Simulation summary

PBE predicts that Mg$_{3}$Nd (P6$_{3}$/mmc, No. 194) has a bulk modulus of 38 GPa.
r2SCAN gives Ni6Si2As (P-62m) a bulk modulus of 199 GPa.
r2SCAN gives CaGa2As2 (R-3m) a bulk modulus of 62 GPa.
r2SCAN predicts that Chevrel-phase GdMo$_{6}$Se$_{8}$ has a bulk modulus of 78 GPa.
r2SCAN gives Nb5Se4 (I4/m) a bulk modulus of 122 GPa.
r2SCAN+rVV10 predicts that CuLuSe$_{3}$Sr (Cmcm, No. 63) has a bulk modulus of 57 GPa.
r2SCAN+U predicts that Cr$_{3}$O$_{6}$Ti (P1, No. 1) has a bulk modulus of 223 GPa.
r2SCAN predicts that Au$_{2}$PdSn (Pmmn, No. 59) has a bulk modulus of 135 GPa.